SiSeS in Cmmm, P on Si's site, in the growth that favours it most | r2SCAN+rVV10 with HSE06 band edges | formation energy with Fermi level at valence band top (charge +1) -0.52 eV | formation energy with Fermi level at valence band top (charge 0) 1.04 eV | formation energy with Fermi level at valence band top (charge -1) 2.88 eV
Tm6ReO12 in R-3, (21-34) surface, ending in Tm6ReO12 over Tm6ReO12 | r2SCAN meta-GGA (remark: 4f moments left out) | moment within spheres of topmost atoms (Re) 0.34 μB